OH⁻-mediated Si–O bond scission in aqueous Si(OH)3-OZr(OH)3 (a molecular model of zirconium silicate) (3 further explicit waters, etchant at 1 mol/L, associative path) was studied in PBE0-D3(BJ)/SMD//B3LYP-D4 (remark: this method missed its lab check; the metal has fewer neighbors than in many solids, so may react far more easily than its film; the metal may hold too few waters; forms with a further bridge, which can be much lower, were left out), where its overall free-energy barrier ΔG‡ (25 °C, largest climb from the reactants or any earlier minimum) equals 83.1 kJ mol⁻¹ and its log10 of the pseudo-first-order Eyring rate constant per bond in s⁻¹ at 25 °C and 1 mol/L etchant equals -1.8. the aqueous SiH(SiH3)2-H + OH⁻ reaction (Si-H cleavage, Si cluster model) (3 further explicit waters, etchant at 1 mol/L, associative path) was studied in ωB97M-V/SMD//B3LYP-D4 (remark: this method missed its lab check), where its overall free-energy barrier ΔG‡ (25 °C, largest climb from the reactants or any earlier minimum) equals 65.7 kJ mol⁻¹, its log10 of the pseudo-first-order Eyring rate constant per bond in s⁻¹ at 25 °C and 1 mol/L etchant equals 1.3 and its per-bond log_10(k_TST/L mol⁻¹ s⁻¹) at 25 °C in the dilute limit equals 1.3.